First-principles data

Compound; Space group; System; Method; Result; lab value
ZnCu₂SiSe₂S₂; C2; Cr replacing Cu (CrCu); r2SCAN, against HSE06's band edges; "defect's donor level, below the conduction-band bottom 1.09 eV; defect's deepest level, from the nearer band edge 0.97 eV; peak of the defect's emission 0.93 eV; defect's classical barrier to capture 1.34 eV"; -
CrB-type VB; Cmcm; -; DFT-r2SCAN; formation energy -0.9 eV per atom; formation enthalpy = -138.49 kJ/mol (298 K)
LTO NiLa₂O₄; -; -; DFT-r2SCAN; "density 7.02 g/cm³; energy above competing phases -5 meV/atom; cohesive energy 6.38 eV/atom"; NiLa2O4 (Fmmm): density = 7.02 g/cm³ (powder, 298 K, from literature cell parameters, X-ray density)
MnScGe (001) surface; Pnma; -; DFT-r2SCAN; surface energy 1.7 J/m²; -
Sn₂Be₂AsP₃; C2; -; HSEsol; formation energy -0.3 eV per atom; -
Al₅Cu₅Sr₂; Cmmm; -; r2SCAN, from the Fermi surface; mean plasma frequency 4.82 eV; -
Zr₈Mo₄O₄₈AsP₇; P1; -; DFT-HSE06; net magnetic moment 0.0 μB per atom; -
HgTl6; R-3; -; r2SCAN+rVV10; "density 12.02 g/cm³; energy above competing phases 27 meV/atom; cohesive energy 2.10 eV/atom; states at Fermi level 0.52 per eV per atom"; -